Computed values

## Pd24La2Na2As16O (#38), no spin
DFT (r2SCAN) results
formation energy per atom: -0.52 eV atom⁻¹

## beta-FeB (Pnma)
DFT (r2SCAN) results
formation energy per atom: -0.25 eV atom⁻¹
expt.: formation enthalpy -71.1 kJ/mol (orthorhombic, 298.15 K)

## NiLaAsH (#129)
DFT (r2SCAN) results
formation energy per atom: -0.94 eV atom⁻¹

## Sc4SiTe3 (#13)
DFT (r2SCAN) results
formation energy per atom: -1.24 eV atom⁻¹